First-principles data

| compound | space group | theory | cell volume per atom [Å^3/atom] |
|---|---|---|---|
| HfPtNi4 | F-43m, cubic | PET-OMat-S (machine-learned potential) | 12.8 |
| MoPd | Pm-3m | DFT-PBEsol | 15.2 |